DFT results

Q: What does DFT-r2SCAN give for amorphous SiO2/HfO2 with an oxide layer of Sr (remark: a learned potential made the glass)?
A: The shift in threshold voltage is -1.19 V, the increase in total thickness (Δd) is 2.49 angstrom and the E_form per cation w.r.t. crystalline oxide is -1.09 eV.

Q: What does DFT-r2SCAN give for an amorphous SiO2–HfO2 dielectric stack incorporating a layer of Ga–Dy–O with cation fractions of 75% Ga and 25% Dy (remark: a learned potential made the glass)?
A: The shift in threshold voltage is -0.059 V, the increase in total thickness (Δd) is 2.17 angstrom and the E_form per cation w.r.t. crystalline oxide is 0.183 eV.

Q: What does DFT-r2SCAN give for an amorphous SiO2–HfO2 dielectric stack incorporating a layer of Ho–Y–O with cation fractions of 75% Ho and 25% Y (remark: a learned potential made the glass)?
A: The shift in threshold voltage is -0.288 V, the increase in total thickness (Δd) is 2.50 angstrom and the E_form per cation w.r.t. crystalline oxide is -0.073 eV.

Q: What does DFT-r2SCAN give for an amorphous SiO2–HfO2 dielectric stack incorporating a layer of Nb–Pm–O with cation fractions of 50% Nb and 50% Pm (remark: a learned potential made the glass)?
A: The shift in threshold voltage is -0.314 V, the increase in total thickness (Δd) is 2.99 angstrom and the E_form per cation w.r.t. crystalline oxide is -0.284 eV.

Task: estimate the DFT-r2SCAN result for an amorphous SiO2–HfO2 dielectric stack incorporating a layer of Ba–Pr–O with cation fractions of 75% Ba and 25% Pr (remark: a learned potential made the glass).
Answer: shift in threshold voltage -1.20 V, increase in total thickness (Δd) 3.05 angstrom and E_form per cation w.r.t. crystalline oxide -1.18 eV

Q: What does DFT-r2SCAN give for an amorphous SiO2–HfO2 dielectric stack incorporating a layer of Ge–Ca–O with cation fractions of 75% Ge and 25% Ca (remark: a learned potential made the glass)?
A: The shift in threshold voltage is -0.260 V, the increase in total thickness (Δd) is 2.52 angstrom and the E_form per cation w.r.t. crystalline oxide is -0.003 eV.

Task: estimate the DFT-r2SCAN result for amorphous SiO2/HfO2 with an oxide layer of 75% Lu and 25% Y (remark: a learned potential made the glass).
Answer: shift in threshold voltage -0.186 V, increase in total thickness (Δd) 2.49 angstrom and E_form per cation w.r.t. crystalline oxide 0.111 eV

Q: What does DFT-r2SCAN give for amorphous SiO2/HfO2 with an oxide layer of 50% Nd and 50% W (remark: a learned potential made the glass)?
A: The shift in threshold voltage is -0.322 V, the increase in total thickness (Δd) is 3.54 angstrom and the E_form per cation w.r.t. crystalline oxide is -0.326 eV.

Q: What does DFT-r2SCAN give for amorphous SiO2/HfO2 with an oxide layer of 75% Y and 25% Ge (remark: a learned potential made the glass)?
A: The shift in threshold voltage is -0.322 V, the increase in total thickness (Δd) is 2.60 angstrom and the E_form per cation w.r.t. crystalline oxide is -0.008 eV.

Task: estimate the DFT-r2SCAN result for an amorphous SiO2–HfO2 dielectric stack incorporating a layer of Ta–Mo–O with cation fractions of 75% Ta and 25% Mo (remark: a learned potential made the glass).
Answer: shift in threshold voltage -0.332 V, increase in total thickness (Δd) 3.63 angstrom and E_form per cation w.r.t. crystalline oxide 0.111 eV

Q: What does DFT-r2SCAN give for an amorphous SiO2–HfO2 dielectric stack incorporating a layer of Na–La–O with cation fractions of 75% Na and 25% La (remark: a learned potential made the glass)?
A: The shift in threshold voltage is -1.35 V, the increase in total thickness (Δd) is 1.87 angstrom and the E_form per cation w.r.t. crystalline oxide is -1.08 eV.

Q: What does DFT-r2SCAN give for an amorphous SiO2–HfO2 dielectric stack incorporating a layer of Y–V–O with cation fractions of 75% Y and 25% V (remark: a learned potential made the glass)?
A: The shift in threshold voltage is -0.193 V, the increase in total thickness (Δd) is 2.81 angstrom and the E_form per cation w.r.t. crystalline oxide is -0.155 eV.

Task: estimate the DFT-r2SCAN result for an amorphous SiO2–HfO2 dielectric stack incorporating a layer of La–Be–O with cation fractions of 75% La and 25% Be (remark: a learned potential made the glass).
Answer: shift in threshold voltage -0.588 V, increase in total thickness (Δd) 2.47 angstrom and E_form per cation w.r.t. crystalline oxide -0.285 eV

Q: What does DFT-r2SCAN give for amorphous SiO2/HfO2 with an oxide layer of 75% Sr and 25% Mo (remark: a learned potential made the glass)?
A: The shift in threshold voltage is -0.851 V, the increase in total thickness (Δd) is 2.97 angstrom and the E_form per cation w.r.t. crystalline oxide is -1.02 eV.

Q: What does DFT-r2SCAN give for an amorphous SiO2–HfO2 dielectric stack incorporating a layer of Gd–Ti–O with cation fractions of 75% Gd and 25% Ti (remark: a learned potential made the glass)?
A: The shift in threshold voltage is -0.466 V, the increase in total thickness (Δd) is 2.58 angstrom and the E_form per cation w.r.t. crystalline oxide is -0.124 eV.

Q: What does DFT-r2SCAN give for an amorphous SiO2–HfO2 dielectric stack incorporating a layer of Ba–Lu–O with cation fractions of 50% Ba and 50% Lu (remark: a learned potential made the glass)?
A: The shift in threshold voltage is -0.999 V, the increase in total thickness (Δd) is 2.82 angstrom and the E_form per cation w.r.t. crystalline oxide is -0.680 eV.